With DFT-r2SCAN, we obtain for orthorhombic silver(I) metaphosphate in No. 62 a conduction-band density-of-states effective mass of 0.62 m₀, a NC (300 K) of 1.2e+19 cm⁻³, a CB1–CB2 separation of 1.29 eV, a mh* of 1.7 m₀, a hole DOS mass mdh of 2.0 m₀ and an effective density of states for holes at T = 300 K of 6.9e+19 cm⁻³.
With r2SCAN+rVV10, we obtain for monoclinic Br8Na2PuSr in No. 10 a conduction-band density-of-states effective mass of 8.8 m₀, a NC (300 K) of 6.6e+20 cm⁻³, a spacing of the two lowest conduction bands in the spin channel of the CBM of 0.19 eV, a mh* of 6.1 m₀, a hole DOS mass mdh of 7.3 m₀ and an effective density of states for holes at T = 300 K of 5e+20 cm⁻³.
With r2SCAN+U, we obtain for CsUBr6 in R-3m a conduction-band density-of-states effective mass of 7.5 m₀, a NC (300 K) of 5.1e+20 cm⁻³, a spacing of the two lowest conduction bands in the spin channel of the CBM of 0.00 eV, a mh* of 2.6 m₀, a hole DOS mass mdh of 6.3 m₀ and an effective density of states for holes at T = 300 K of 3.9e+20 cm⁻³.
With r2SCAN+rVV10, we obtain for orthorhombic C8H6N2 in No. 19 a conduction-band density-of-states effective mass of 14 m₀, a NC (300 K) of 1.3e+21 cm⁻³, a CB1–CB2 separation of 0.00 eV, a mh* of 3.9 m₀, a hole DOS mass mdh of 4.2 m₀ and an effective density of states for holes at T = 300 K of 2.1e+20 cm⁻³.
Calculations on Rb2PoCl6 in Fm-3m with r2SCAN+rVV10 yield a conduction-band density-of-states effective mass of 1.6 m₀, a NC (300 K) of 4.9e+19 cm⁻³, a CB1–CB2 separation of 0.82 eV, a mh* of 2.2 m₀, a hole DOS mass mdh of 9.1 m₀ and an effective density of states for holes at T = 300 K of 6.9e+20 cm⁻³.
With DFT-r2SCAN, we obtain for cubic FeGaOsTa in No. 216 a conduction-band density-of-states effective mass of 6.4 m₀, a NC (300 K) of 4e+20 cm⁻³, a CB1–CB2 separation of 0.00 eV, a mh* of 0.37 m₀, a hole DOS mass mdh of 0.74 m₀ and an effective density of states for holes at T = 300 K of 1.6e+19 cm⁻³.
With DFT-r2SCAN, we obtain for tetragonal CaCs2F4 in No. 139 a conduction-band density-of-states effective mass of 0.48 m₀, a NC (300 K) of 8.4e+18 cm⁻³, a CB1–CB2 separation of 0.60 eV, a mh* of 4.6 m₀, a hole DOS mass mdh of 15 m₀ and an effective density of states for holes at T = 300 K of 1.5e+21 cm⁻³.
Calculations on monoclinic O8Pb3Sr2 in No. 12 with DFT-r2SCAN yield a conduction-band density-of-states effective mass of 0.38 m₀, a NC (300 K) of 5.9e+18 cm⁻³, a CB1–CB2 separation of 2.38 eV, a mh* of 6.3 m₀, a hole DOS mass mdh of 15 m₀ and an effective density of states for holes at T = 300 K of 1.4e+21 cm⁻³.
Calculations on vacancy-ordered double perovskite dipotassium hexachloropalladate with DFT-r2SCAN yield a conduction-band density-of-states effective mass of 1.4 m₀, a NC (300 K) of 4.3e+19 cm⁻³, a CB1–CB2 separation of 0.79 eV, a mh* of 1.9 m₀, a hole DOS mass mdh of 7.6 m₀ and an effective density of states for holes at T = 300 K of 5.2e+20 cm⁻³.
Calculations on triclinic FeMn23O32 in No. 2 with r2SCAN+U yield a conduction-band density-of-states effective mass of 2.1 m₀, a NC (300 K) of 7.9e+19 cm⁻³, a spacing of the two lowest conduction bands in the spin channel of the CBM of 0.09 eV, an energy of the opposite-spin conduction band minimum above the CBM of 0.03 eV, a mh* of 3.8 m₀ and a hole DOS mass mdh of 3.0 m₀.
Calculations on rhombohedral S8Sb3TiTl3 in No. 166 with r2SCAN+rVV10 yield a conduction-band density-of-states effective mass of 0.19 m₀, a NC (300 K) of 2.1e+18 cm⁻³, a CB1–CB2 separation of 0.72 eV, a mh* of 0.39 m₀, a hole DOS mass mdh of 0.92 m₀ and an effective density of states for holes at T = 300 K of 2.2e+19 cm⁻³.
With r2SCAN+U, we obtain for rhombohedral AlCrO6Sc2 in No. 146 a conduction-band density-of-states effective mass of 29 m₀, a NC (300 K) of 3.9e+21 cm⁻³, a spacing of the two lowest conduction bands in the spin channel of the CBM of 0.00 eV, a mh* of 9.3 m₀, a hole DOS mass mdh of 14 m₀ and an effective density of states for holes at T = 300 K of 1.3e+21 cm⁻³.
Calculations on orthorhombic AcFe2O8Sr3 in No. 38 with r2SCAN+U yield a conduction-band density-of-states effective mass of 7.5 m₀, a NC (300 K) of 5.2e+20 cm⁻³, a spacing of the two lowest conduction bands in the spin channel of the CBM of 0.02 eV, a mh* of 1.1 m₀, a hole DOS mass mdh of 4.3 m₀ and an effective density of states for holes at T = 300 K of 2.2e+20 cm⁻³.
Calculations on monoclinic H5K4Rb in No. 12 with DFT-r2SCAN yield a conduction-band density-of-states effective mass of 1.3 m₀, a NC (300 K) of 3.6e+19 cm⁻³, a CB1–CB2 separation of 0.86 eV, a mh* of 1.8 m₀, a hole DOS mass mdh of 5.5 m₀ and an effective density of states for holes at T = 300 K of 3.3e+20 cm⁻³.
Calculations on C12H12CdI2N2 in C2/c with r2SCAN+rVV10 yield a conduction-band density-of-states effective mass of 6.4 m₀, a NC (300 K) of 4.1e+20 cm⁻³, a CB1–CB2 separation of 0.30 eV, a mh* of 8.4 m₀, a hole DOS mass mdh of 11 m₀ and an effective density of states for holes at T = 300 K of 9.5e+20 cm⁻³.
Calculations on orthorhombic Ac2LuO7Sb in No. 74 with DFT-r2SCAN yield a conduction-band density-of-states effective mass of 0.42 m₀, a NC (300 K) of 6.9e+18 cm⁻³, a CB1–CB2 separation of 1.85 eV, a mh* of 1.5 m₀, a hole DOS mass mdh of 2.2 m₀ and an effective density of states for holes at T = 300 K of 8.3e+19 cm⁻³.
With r2SCAN+rVV10, we obtain for Hg2(H4TeO6)(H6TeO6)·2H2O in P-1 a conduction-band density-of-states effective mass of 1.8 m₀, a NC (300 K) of 6e+19 cm⁻³, a CB1–CB2 separation of 0.85 eV, a mh* of 2.4 m₀, a hole DOS mass mdh of 2.9 m₀ and an effective density of states for holes at T = 300 K of 1.2e+20 cm⁻³.
With r2SCAN+U, we obtain for triclinic MoO6SrV in No. 1 a conduction-band density-of-states effective mass of 8.6 m₀, a NC (300 K) of 6.3e+20 cm⁻³, a spacing of the two lowest conduction bands in the spin channel of the CBM of 0.21 eV, an energy of the opposite-spin conduction band minimum above the CBM of 0.24 eV, a mh* of 16 m₀ and a hole DOS mass mdh of 10 m₀.
Calculations on orthorhombic Ho2O6U in No. 71 with DFT-r2SCAN yield a conduction-band density-of-states effective mass of 9.8 m₀, a NC (300 K) of 7.7e+20 cm⁻³, a CB1–CB2 separation of 0.38 eV, a mh* of 1.4 m₀, a hole DOS mass mdh of 2.4 m₀ and an effective density of states for holes at T = 300 K of 9.1e+19 cm⁻³.
With r2SCAN+rVV10, we obtain for monoclinic Br2Cl4TiTl2 in No. 12 a conduction-band density-of-states effective mass of 3.8 m₀, a NC (300 K) of 1.9e+20 cm⁻³, a CB1–CB2 separation of 0.00 eV, a mh* of 1.2 m₀, a hole DOS mass mdh of 2.5 m₀ and an effective density of states for holes at T = 300 K of 9.8e+19 cm⁻³.
With r2SCAN+rVV10, we obtain for triclinic C11H9NO2 in No. 2 a conduction-band density-of-states effective mass of 4.4 m₀, a NC (300 K) of 2.3e+20 cm⁻³, a CB1–CB2 separation of 0.25 eV, a mh* of 6.3 m₀, a hole DOS mass mdh of 7.9 m₀ and an effective density of states for holes at T = 300 K of 5.5e+20 cm⁻³.
Calculations on monoclinic HoS4TbTl2 in No. 10 with r2SCAN+rVV10 yield a conduction-band density-of-states effective mass of 1.4 m₀, a NC (300 K) of 4e+19 cm⁻³, a CB1–CB2 separation of 0.04 eV, a mh* of 0.36 m₀, a hole DOS mass mdh of 0.40 m₀ and an effective density of states for holes at T = 300 K of 6.4e+18 cm⁻³.
With r2SCAN+rVV10, we obtain for tetragonal FrLiMnS2 in No. 119 a conduction-band density-of-states effective mass of 2.7 m₀, a NC (300 K) of 1.1e+20 cm⁻³, a spacing of the two lowest conduction bands in the spin channel of the CBM of 0.01 eV, a mh* of 1.5 m₀, a hole DOS mass mdh of 1.3 m₀ and an effective density of states for holes at T = 300 K of 3.9e+19 cm⁻³.
Calculations on orthorhombic Ca2MgSe3 in No. 71 with DFT-r2SCAN yield a conduction-band density-of-states effective mass of 0.81 m₀, a NC (300 K) of 1.8e+19 cm⁻³, a CB1–CB2 separation of 0.69 eV, a mh* of 0.79 m₀, a hole DOS mass mdh of 0.87 m₀ and an effective density of states for holes at T = 300 K of 2e+19 cm⁻³.